crystal & space group & functional & result \\
\hline
alpha-hafnium nitride iodide & - & r2SCAN meta-GGA & clamped-ion dielectric permittivity ε(∞) 5.56 \\
hexagonal lithium zinc antimonide & - & HSE06 hybrid DFT & clamped-ion dielectric permittivity ε(∞) 13.83; lowest Γ-point optical vibrational wavenumber 65 cm^-1; top of the phonon spectrum at Γ with the LO–TO correction applied 264 cm^-1 \\
RbVTeO6 & P1 & r2SCAN meta-GGA & clamped-ion dielectric permittivity ε(∞) 4.76; wavenumber of the softest optical phonon 44 cm^-1; top of the phonon spectrum at Γ with the LO–TO correction applied 989 cm^-1; largest principal component of the Born dynamical charge on vanadium 10.09 e; highest principal index of refraction 2.27 \\
monoclinic Mg7H12F2 & Cm & HSE06 hybrid DFT & clamped-ion dielectric permittivity ε(∞) 2.36; lowest Γ-point optical vibrational wavenumber 47 cm^-1; top of the phonon spectrum at Γ with the LO–TO correction applied 1456 cm^-1 \\
rhombohedral bismuth sodium titanate & R-3 & r2SCAN meta-GGA & clamped-ion dielectric permittivity ε(∞) 6.58; wavenumber of the softest optical phonon -104 cm^-1; top of the phonon spectrum at Γ with the LO–TO correction applied 839 cm^-1; highest principal index of refraction 2.61; largest principal component of the Born dynamical charge on titanium 9.05 e \\
tetragonal Cs2HgF4 & I4/mmm & r2SCAN meta-GGA & clamped-ion dielectric permittivity ε(∞) 2.56; lowest Γ-point optical vibrational wavenumber 49 cm^-1; top of the phonon spectrum at Γ with the LO–TO correction applied 383 cm^-1; lowest polar phonon frequency 54 cm^-1; zero-frequency birefringence 1.03 \\
orthorhombic AgSr2BiS4 & Cmmm & r2SCAN meta-GGA & clamped-ion dielectric permittivity ε(∞) 8.11; wavenumber of the softest optical phonon -72 cm^-1; top of the phonon spectrum at Γ with the LO–TO correction applied 280 cm^-1 \\
VReO6 & P1 & r2SCAN meta-GGA & clamped-ion dielectric permittivity ε(∞) 5.79; wavenumber of the softest optical phonon 165 cm^-1; top of the phonon spectrum at Γ with the LO–TO correction applied 1040 cm^-1; highest principal index of refraction 2.68; largest principal component of the Born dynamical charge on vanadium 8.78 e \\